compound	symmetry	system	method	remark	result
WSi2	I4/mmm	lithium replacing tungsten	r²SCAN	-	Bader charge of Li 0.84 e; magnetic moment of Li 0.0 μB; relaxation volume 1.2 Å³; shortest Li-Si distance 2.61 Å; shortest Li-W distance 3.19 Å
CdTe	F-43m	Li on Cd's site at the intrinsic stacking fault on (111), charge -1	r²SCAN	-	Bader charge of Li (on the site nearest the fault plane) 0.88 e; distance from Li to its nearest atom (on the site nearest the fault plane) 2.756 Å; Bader charge of Li (far from the fault) 0.88 e; distance from Li to its nearest atom (far from the fault) 2.75 Å
an extra Li atom in amorphous La2O3	-	charge +1, mean over cells	r²SCAN	a learned potential made the glass	Bader charge of Li (at the transition state of migration) 0.88 e; net spin moment (at the transition state of migration) 0 μB; distance from Li to its nearest atom (at the transition state of migration) 1.80 Å; strain energy of the glass (at the transition state of migration) 0.76 eV
monoclinic HfO2	-	lithium interstitial defect, charge +1, atom: Li with 5 O at 1.81 to 2.17 Å and 3 Hf at 2.42 to 2.83 Å, part of the defect	r²SCAN	-	Bader charge of Li (ground state) 0.83 e
β-Ga2O3	C2/m	lithium interstitial defect, charge +1, atom: Li with 4 O at 1.75 to 2.24 Å and 4 Ga at 2.30 to 2.61 Å, part of the defect	r²SCAN	-	Bader charge of Li (ground state) 0.82 e
Li_i in amorphous Ti42C17N41	-	relaxed from the largest voids, site-averaged	r²SCAN	a learned potential made the glass	Bader charge of Li (at the easiest hop's saddle) 0.87 e; Bader volume of Li (at the easiest hop's saddle) 3.2 Å³; magnetic moment of Li (at the easiest hop's saddle) 0.0 μB; distance from Li to its nearest atom (at the easiest hop's saddle) 1.95 Å
Ge	Fd-3m	interstitial lithium at an intrinsic stacking fault on the (111) plane, defect charge of +1	r²SCAN (VASP)	-	Bader charge of Li (on the lowest site in the fault) 0.9 e; shortest Li-Ge distance (on the lowest site in the fault) 2.673 Å; Bader charge of Li (far from the fault) 0.9 e; shortest Li-Ge distance (far from the fault) 2.542 Å
TiSi2	Fddd	lithium interstitial defect	r²SCAN	-	Bader charge of Li 0.74 e; magnetic moment of Li 0.0 μB; relaxation volume 12.7 Å³; shortest Li-Si distance 2.04 Å; shortest Li-Ti distance 2.53 Å
an extra Li atom in borosilicate glass with four B to 15 Si	-	charge 0, mean over cells	r²SCAN	the glass is a bond-switching model; charge or spin leaves the guest in some cells	Bader charge of Li (at the transition state of migration) 0.92 e; net spin moment (at the transition state of migration) 1 μB; distance from Li to its nearest atom (at the transition state of migration) 1.90 Å; strain energy of the glass (at the transition state of migration) 3.14 eV
Li_i in amorphous Ru50Ta50	-	relaxed from the largest voids, site-averaged	r²SCAN	a learned potential made the glass	Bader charge of Li (at the easiest hop's saddle) 0.80 e; Bader volume of Li (at the easiest hop's saddle) 2.7 Å³; magnetic moment of Li (at the easiest hop's saddle) 0.0 μB; distance from Li to its nearest atom (at the easiest hop's saddle) 2.28 Å
single Li atom on freestanding 1H-phase WS2 monolayer with two S vacancies on opposite faces at nearest sites	-	at its adsorption site	r²SCAN+rVV10	-	Bader charge of Li 0.92 e; Hirshfeld moment of Li 0.01 μB; net spin moment 1 μB; shortest Li-W distance 2.93 Å
Li atom inserted into amorphous SiOCN containing 11% H	-	charge: +1, configurational average over supercells	r²SCAN	the glass is a bond-switching model	Bader charge of Li (at the start of migration) 0.93 e; net spin moment (at the start of migration) 0 μB; distance from Li to its nearest atom (at the start of migration) 2.01 Å; strain energy of the glass (at the start of migration) 0.46 eV
Li_i in amorphous WO3	-	charge: +1, configurational average over supercells	r²SCAN	a learned potential made the glass	Bader charge of Li (at the transition state of migration) 0.94 e; net spin moment (at the transition state of migration) 0 μB; distance from Li to its nearest atom (at the transition state of migration) 1.92 Å; strain energy of the glass (at the transition state of migration) -0.03 eV
an extra Li atom in amorphous Zn2SiO4	-	charge +1, mean over cells' lowest sites	r²SCAN	a learned potential made the glass	Bader charge of Li 0.90 e; net spin moment 0 μB
Ta2N	P-31m	migration of the lithium interstitial	r²SCAN	-	Bader charge of Li (in the lowest state) 0.73 e; magnetic moment of Li (in the lowest state) 0.0 μB; relaxation volume (in the lowest state) 6.5 Å³; shortest Li-N distance (in the lowest state) 2.18 Å; shortest Li-Ta distance (in the lowest state) 2.23 Å
single Li atom on unsupported 1H-phase MoS2 monolayer with one Mo atom removed	-	at its adsorption site	r²SCAN+rVV10	-	Bader charge of Li 0.89 e; Hirshfeld moment of Li 0.00 μB; net spin moment 1 μB; shortest Li-S distance 2.27 Å
HfN	Fm-3m	lithium diffusing by the vacancy mechanism, Hf-site substitutional–vacancy pair, vacancy also on the Hf site	r²SCAN	-	Bader charge of Li (in the lowest state) 0.89 e; magnetic moment of Li (in the lowest state) 0.0 μB; relaxation volume (in the lowest state) -5.8 Å³; shortest Li-N distance (in the lowest state) 2.27 Å
TiN	Fm-3m	lithium diffusing by the vacancy mechanism, Ti-site substitutional–vacancy pair, vacancy also on the Ti site	r²SCAN	-	Bader charge of Li (at the transition state) 0.87 e; magnetic moment of Li (at the transition state) 0.0 μB; relaxation volume (at the transition state) 0.5 Å³; shortest Li-N distance (at the transition state) 1.94 Å; shortest Li-Ti distance (at the transition state) 2.41 Å
one Li atom on a perfect, vacancy-free 1H-MoTe2 ML sheet (freestanding)	-	at its adsorption site	r²SCAN+rVV10	-	Bader charge of Li 0.90 e; shortest Li-Te distance 2.68 Å
one Li atom on free-standing monolayer 1H-WSe2 with one W vacancy	-	where it lands from below	r²SCAN+rVV10	-	Bader charge of Li 0.89 e; Hirshfeld moment of Li 0.00 μB; net spin moment 1 μB; shortest Li-Se distance 2.38 Å
W	Im-3m	Li migration by the vacancy mechanism, on W's site, paired with a vacancy of W	r²SCAN	-	Bader charge of Li (in the lowest state) 0.83 e; magnetic moment of Li (in the lowest state) 0.0 μB; relaxation volume (in the lowest state) -7.2 Å³; shortest Li-W distance (in the lowest state) 2.73 Å
extra Li atom in densified amorphous SiO2	-	charge: 0, configurational average over supercells	r²SCAN	the glass is a bond-switching model; charge or spin leaves the guest in some cells	Bader charge of Li (at the transition state of migration) 0.93 e; net spin moment (at the transition state of migration) 1 μB; distance from Li to its nearest atom (at the transition state of migration) 1.94 Å; strain energy of the glass (at the transition state of migration) 3.54 eV
TaSi2	P6222	lithium replacing tantalum	r²SCAN	-	Bader charge of Li 0.85 e; magnetic moment of Li 0.0 μB; relaxation volume -0.8 Å³; shortest Li-Si distance 2.55 Å; shortest Li-Ta distance 3.25 Å
InGaZnO4	P2/m	lithium replacing zinc complexed with tungsten replacing indium, Ga and Zn ordered in rows, charge +2, on the In site with 6 O at 2.15 to 2.21 Å, atom: Li with 5 O at 1.95 to 2.22 Å, part of the defect	r²SCAN	-	Bader charge of Li (ground state) 0.87 e